Simulation summary

- SrAg2SiS4 (space group I-42m, no. 121), (100) facet: r2SCAN+rVV10 surface energy 0.47 J/m²
- Ti3Zn (space group P63/mmc, no. 194), (0001) facet: r2SCAN surface energy 1.97 J/m²
- La2MgNi2 (space group P4/mbm), (310) surface, no spin: r2SCAN surface energy 0.97 J/m²
- CeRuAl (space group Pnma), (210) surface: r2SCAN (remark: perhaps lowered by a distortion) surface energy 1.20 J/m²